Calculated properties

| crystal | space group | case | theory | remark | result |
|---|---|---|---|---|---|
| clean (110) surface of GaP | - | reaction H2Se(g) → SeH* + H* (dissociative adsorption; SeH goes to the Ga atom and H to the P atom) at two bonded surface atoms (bare Ga and bare P), 1.25 nm² supercell | HSE06-D3(BJ)//r2SCAN+rVV10 | its k-points omit Γ, so the gap may be too wide | calculated E_gap (thin slab, incl. surface states, before reaction) 2.34 eV; top of the slab's occupied states referenced to vacuum before the step -6.03 eV; slab LUMO energy relative to vacuum before the reaction step -3.69 eV; calculated E_LUMO − E_HOMO of the thin slab in the TS configuration (surface states counted) 2.40 eV; calculated final-state thin-slab band gap (products adsorbed, surface states included) 2.26 eV |
| clean Au(111) surface | - | C atom (in C2H6Al; bonded to 3 H and Al; one of 2 alike) of the adsorbed product of the step AlMe3 → AlMe2* + Me*, at a coverage of 0.86/nm² | PBEsol ΔSCF on r2SCAN+rVV10 geometries | its lab check passed, but had no case like this; the real surface's full reconstruction is left out; the product may have lower forms | E_B(C 1s) (E_F = 0, calibrated to one experimental line) 282.81 eV |
| beta-Ga2O3 | C2/m | Tc replacing Ga, charge +3, spin 1/2, on the Ga site with 4 O at a mean 1.84 Å, about Cs symmetry, nucleus: O with 1 Tc at 1.76 Å and 2 Ga at 1.97 to 2.23 Å, 1.76 Å from the atom with the most spin, mean of 2 alike | HSE06 | - | Fermi contact hyperfine coupling a_iso of ¹⁷O -1.94 MHz; electron–nuclear dipolar coupling constant T for ¹⁷O (A∥ = A_iso + 2T) -15.0 MHz; ¹⁷O NQCC -3.61 MHz; EFG asymmetry parameter η 0.31; spin density integrated over the atom's Voronoi cell 0.068 electrons; l = 1 component of the spin population in the atom's PAW sphere 0.042 electrons |
| IrSi | Pnma, orthorhombic | Mo in an interstitial position (Mo_i) | RPBE on r2SCAN geometries | not checked against measurements | solution energy of Mo relative to bulk Mo 2.82 eV |
| amorphous 4:1:1 indium-gallium-zinc oxide | - | O atom (bonded to 4 In; 3.79 Å from the defect) at interstitial H (charge -1; as a hydroxyl; nearest metals In at 2.6 Å, In at 2.6 Å, In at 2.7 Å, Ga at 3.1 Å and In at 3.1 Å) | r2SCAN | not checked against measurements; a learned potential made the glass; metals trap two of the electrons, and in HSE06 such forms are almost never as stable as charge +1; includes a lasting rearrangement of the glass; without the cell's charged background, about 0.2 eV higher per unit of positive charge; with the core hole its sign may differ | initial-state contribution to the O 1s binding energy shift from the average over O atoms in the defect-free film 0.32 eV; initial-state chemical shift of the O 1s XPS binding energy from the same atom's defect-free value -0.14 eV |
| hydrogen interstitial (H_i) in amorphous In-Si oxide with In:Si = 14:1 | - | mean over samples | HSE06 + transition-state theory with r2SCAN prefactors | a learned potential made the glass; the activation energy is too high, to judge by measurements on In-Ga-Zn oxides | log D (base 10, D in cm²/s) for the +1 charge state at 100 °C -17.8; log D (base 10, D in cm²/s) for the +1 charge state at 200 °C -14.4; log D (base 10, D in cm²/s) for the +1 charge state at 300 °C -12.1; log D (base 10, D in cm²/s) for the +1 charge state at 400 °C -10.6 |
| CH3OH adsorbed on Al-terminated Ni2Al3(10-11) | - | - | RPBE//rev-vdW-DF2 | the same calculation in rev-vdW-DF2 missed its lab check | ΔE_ads (negative for stable adsorption) -0.46 eV; reaction energy to form it from the gases CH4, H2O and H2 0.83 eV |
| amorphous In-Ga mixed oxide with a molar In-to-Ga ratio of 1:5 | - | O atom (bonded to 3 Ga; 2.99 Å from the defect) at an O vacancy (charge 0; the missing O was bonded to 1 In and 2 Ga; nearest metals Ga at 1.3 Å, Ga at 1.4 Å, In at 2.6 Å, Ga at 3.3 Å and In at 3.7 Å) | r2SCAN | not checked against measurements; a learned potential made the glass; with the core hole its sign may differ | initial-state contribution to the O 1s binding energy shift from the average over O atoms in the defect-free film 0.10 eV; initial-state chemical shift of the O 1s XPS binding energy from the same atom's defect-free value -0.24 eV |
| MgCl2 on SnS2 (antiparallel heterobilayer, AbC BaC stacking) | - | stacking written from the bottom layer up, anion sites capitalized, lattice mismatch fully accommodated by strain | HSE06 on r2SCAN+rVV10 geometries | not checked against measurements | calculated E_gap 2.4 eV |
| bare bixbyite In2O3(111) | - | B atom (in BCl2; bonded to 2 Cl, and to O of the surface) of reacted BCl3 (split into BCl2 (on O) and Cl (on In)), coverage 0.56 per nm² | PBEsol ΔSCF on r2SCAN+rVV10 geometries | its lab check passed, but had no case like this; other products may be lower | E_B(B 1s) (adsorbate-free surface E_vac = 0, calibrated to one experimental line) 197.84 eV |
| gaseous AsCl2 | - | name: arsenic dichloride | G0W0@ωB97X-D3(BJ)//ωB97X-D3(BJ) | not checked against measurements | binding energy of occupied level 7, counted from the highest, with levels of like energy grouped 14.4 eV; binding energy of occupied level 8, counted from the highest, with levels of like energy grouped 18.9 eV; binding energy of occupied level 9, counted from the highest, with levels of like energy grouped 19.9 eV; binding energy of occupied level 10, counted from the highest, with levels of like energy grouped 25.3 eV; binding energy of occupied level 11, counted from the highest, with levels of like energy grouped 26.3 eV |
| amorphous Ga-Zn oxide (Ga:Zn = 1:5) | - | Zn atom (bonded to 4 O; 3.17 Å from the defect) at an O vacancy holding one H (charge -1; as H on metal; the missing O was bonded to 2 Ga and 1 Zn; nearest metals Ga at 1.4 Å, Ga at 1.6 Å, Zn at 1.7 Å, Zn at 3.2 Å and Zn at 3.3 Å) | r2SCAN | not checked against measurements; a learned potential made the glass; it may ionize in a larger cell; metals trap two of the electrons, and in HSE06 such forms are almost never as stable as charge +1; without the cell's charged background, about 0.2 eV higher per unit of positive charge; with the core hole its sign may differ | initial-state contribution to the Zn 1s binding energy shift from the average over Zn atoms in the defect-free film -0.17 eV; initial-state chemical shift of the Zn 1s XPS binding energy from the same atom's defect-free value -0.02 eV |
| amorphous Al2O3 film on amorphous In3GaZn2O8 | - | O atom (bonded to 2 Ga at 1.81 to 1.91 Å and 1 Zn at 1.94 Å; 2.7 Å from the defect's centre; 2.3 Å into the amorphous In3GaZn2O8 from the interface) at an O vacancy with added NH (charge +3; spin moment 1 μB; 1.0 Å into the amorphous In3GaZn2O8 from the interface) in a stack | HSE06 | one small model of the interface; includes a wider rearrangement of the stack; atoms move off their sites | ground-state O partial charge from intrinsic atomic orbitals -0.91 e |
| wurtzite AlN | - | Al-site Mn (Mn_Al), charge 0, spin 2, about C3v symmetry, nucleus: Al with 4 N at 1.86 to 1.90 Å, 3.13 Å from the atom with the most spin, mean of 6 alike | PBEsol on HSE06 geometries | the isotropic part lacks core polarization | isotropic component of the aluminum-27 hyperfine interaction 5.97 MHz; ²⁷Al anisotropic hyperfine constant b (A∥ = a + 2b) 0.69 MHz |
| HCOOH* → COOH* + H* on Ir(111) with 2.5 Me-amd per nm² | - | 1.61 nm² cell, Me-amd: N,N'-dimethylacetamidinate | optB88-vdW//rev-vdW-DF2 | not checked against measurements | reaction energy relative to isolated adsorbed species, without coadsorbate interactions -0.45 eV |
| rutile SnO2 | P42/mnm, tetragonal | Sn-site vacancy (V_Sn), μ_tot(q = 0) = 0 μB, μ_tot(q = -1) = 1 μB, q = 0 in a metastable atomic configuration | HSE06 | the same atoms are lower as another defect | mass-weighted displacement ΔQ between charge states 0 and -1 6.36 amu^½ Å; largest atomic displacement between the 0 and -1 charge states 1.00 angstrom |
| a 6-layer stack of MoS2 in AbA BcB CaC BcB CaC BcB stacking | - | sites lettered from the bottom, anions in capitals | LDA | not checked against measurements | average electrostatic potential at the atoms of layer 2 relative to those of layer 1 (layers numbered from the bottom) -68.9 mV; average electrostatic potential at the atoms of layer 3 relative to those of layer 2 (layers numbered from the bottom) -80.9 mV; average electrostatic potential at the atoms of layer 4 relative to those of layer 3 (layers numbered from the bottom) 78.8 mV; average electrostatic potential at the atoms of layer 5 relative to those of layer 4 (layers numbered from the bottom) -78.8 mV; average electrostatic potential at the atoms of layer 6 relative to those of layer 5 (layers numbered from the bottom) 66.5 mV |
| amorphous 1:1:2 indium-gallium-zinc oxide | - | O atom (bonded to 1 In and 2 Ga; 2.95 Å from the defect) at an O vacancy holding one H (charge +1; as H on metal; the missing O was bonded to 1 Ga and 2 Zn; nearest metals Ga at 1.9 Å, Zn at 1.9 Å, Zn at 2.5 Å, Ga at 3.3 Å and Zn at 3.4 Å) | r2SCAN | not checked against measurements; a learned potential made the glass; without the cell's charged background, about 0.2 eV higher per unit of positive charge; with the core hole its sign may differ | initial-state contribution to the O 1s binding energy shift from the average over O atoms in the defect-free film 0.67 eV; initial-state chemical shift of the O 1s XPS binding energy from the same atom's defect-free value 0.15 eV |
| gas-phase formation of Ti(OH)3Br and HBr from Ti(OH)2Br2 and H2O by protonolysis | - | - | CCSD(T)//ωB97X-D3(BJ) | the same calculation in ωB97M-V missed its lab check on activation energies; its basis overbinds saddles with such heavy atoms, so the barrier is probably too low | 298 K activation enthalpy for the singlet channel measured from the separated-reactant asymptote 25.9 kJ/mol |
| clean GaN(10-10) | - | ordered monolayer of the carboxylic acid C13H26O2 (R-COOH → RCOO* + H*, R = dodecyl, H* on a surface anion), packing density 2.43 molecules/nm², 2 per supercell | r2SCAN+rVV10 on rev-vdW-DF2 geometries | this kind of calculation missed its lab check; such changes were mostly too negative | coating-induced work function change Δφ from the vacuum level shift under flat-band conditions -1.05 eV |
| gas-phase formation of B(OH)3 and CH4 from B(CH3)(OH)2 and H2O by protonolysis | - | - | ωB97X-D3(BJ) | - | B-O bond length in the first product (bond formed by the reaction) 1.37 angstrom; Mayer bond order of the new B-O bond in the first product 1.41; q_Hirshfeld(B) in product 1 0.31 e; length of the newly formed H–C bond in the second product 1.10 angstrom; Mayer bond order between the newly bonded H and C atoms in the second product 1.00 |
| adsorbed AlH(N(CH3)2) on RuAl(110) with Al/Ru termination | - | - | optB88-vdW//rev-vdW-DF2 | the same calculation in rev-vdW-DF2 missed its lab check | formation energy (reference phases: Al(s), CH4(g), NH3(g), H2(g)) -0.85 eV |
| hydrogen-covered Si(001) with a (2×1) reconstruction | - | reaction GeH3SiH3(g) + H* → GeH3* + SiH4(g) (exchange with a surface group; the molecule's Ge atom gives one of its own H atoms to the leaving group, and takes the surface's) at a surface Si atom, 2.36 nm² supercell | r2SCAN+rVV10 | - | change in slab dipole per cell along the outward normal from before to after the step, once any volatile product has left -0.01 e Å |
| interstitial Ir in phosphosilicate glass, one P to every eight Si | - | total cell charge 0, mean over cells of the lowest-energy site | DD-PBE0 on r2SCAN geometries | not checked against measurements; the glass is a bond-switching model | incorporation energy relative to an isolated Ir atom -2.11 eV |
| alpha-Ge | - | N-Si pair (N_Ge–Si_Ge), charge-state-specific ground-state geometry | HSE06 | a charge isn't stable at this strain | (+1/0) charge transition level above the VBM at +1.5% hydrostatic volume change -0.006 eV; charge transition level ε(+1/0) relative to the VBM at -2% biaxial strain in the (001) plane, most favorable defect orientation -0.011 eV; charge transition level ε(+1/0) relative to the VBM at +2% biaxial strain in the (001) plane, most favorable defect orientation -0.250 eV; (+1/0) charge transition level above the VBM at -1% strain under uniaxial stress along [110], most favorable defect orientation -0.060 eV; (+1/0) charge transition level above the VBM at +1% strain under uniaxial stress along [110], most favorable defect orientation -0.080 eV |
| Bi atom occupying an Ru site in amorphous Ru50Ti50 | - | site-averaged | RPBE on r2SCAN geometries | not checked against measurements; a learned potential made the glass; sites were chosen for an easy hop of the host's atom | solute–vacancy binding energy for an adjacent Ru vacancy (positive = attraction) 0.60 eV |
| exchange reaction SiCl(CH2CH3)2(CH3)(g) + Zn(C2H5)2(g) → SiCl(CH2CH3)3(g) + Zn(C2H5)(CH3)(g) | - | - | CCSD(T)//ωB97X-D3(BJ) | not checked against measurements | ΔH_rxn at 298 K -9.5 kJ/mol |
| monolayer WSe2 | - | one impact of a neutral 35 eV Ar atom, polar angle 0°, aim offset 0.1 Å from the middle of the largest open gap between the top atoms, incoming line 1.81 Å from Se (top) and 1.94 Å from Se (top), 0 K substrate | RPBE molecular dynamics | not checked against measurements; one trajectory, not a mean | number of unhealed bond breaks in the slab 0.00 |
| amorphous 3:1:2 indium-gallium-zinc oxide | - | In atom (with a share of the trapped electrons; neighbours O at 2.18, 2.25, 2.26, 2.36 and 2.43 Å; nearest metal Zn at 2.84 Å; 1.83 Å from the defect) at an O vacancy (charge 0; the missing O was bonded to 1 In and 2 Zn; nearest metals Zn at 1.7 Å, Zn at 1.8 Å, In at 1.8 Å, In at 3.2 Å and Ga at 3.5 Å) | r2SCAN | not checked against measurements; a learned potential made the glass; with the core hole its sign may differ | initial-state contribution to the In 1s binding energy shift from the average over In atoms in the defect-free film 0.54 eV; initial-state chemical shift of the In 1s XPS binding energy from the same atom's defect-free value 0.63 eV |
| binding of neutral C6H9NO6 to [Zr(OH)4(H2O)2] in water yielding [Zr(C6H6NO6)(OH)(H2O)3] and 2 H2O | - | ligand, in any protonation state: nitrilotriacetate | r2SCAN-D4/SMD//B3LYP-D4 with no outer waters | not checked against measurements, and ωB97M-V/SMD's mean absolute error on binding constants is 9.3 log units | decimal logarithm of the equilibrium constant K at 25 °C 20.3 |
| rocksalt CaO with 8 Ca replaced by Be in a supercell of 16 formula units | - | one special quasirandom structure, stress-free, space group P1, pseudo-cubic axes ordered a ≤ b ≤ c | LDA | the same calculation in r2SCAN+rVV10 missed its lab check; the rock-salt cell is probably only metastable; the rock-salt cell is partly reconstructed | soft-mode frequency along the a axis 124 cm-1; frequency of the b-polarised soft phonon 267 cm-1; wavenumber of the soft transverse optical phonon polarised along c 124 cm-1; soft-mode fraction of the ionic dielectric tensor component ε_ion,aa 0.11; Δε_soft/ε_ion along b 0.15; relative contribution of the soft mode to the lattice dielectric constant along c 0.09 |
| monoclinic HfO2 | P21/c, monoclinic | O-site Te (Te_O), charge +2, on the O site with 3 Hf at 2.04 to 2.14 Å, atom: Hf with 6 O at 2.02 to 2.44 Å and 1 Te at 2.60 Å, 2.5 Å from the defect | r2SCAN | - | Hf Bader charge q (ground state) 2.46 e; Δq_Bader(Hf) relative to the pristine bulk -0.19 e |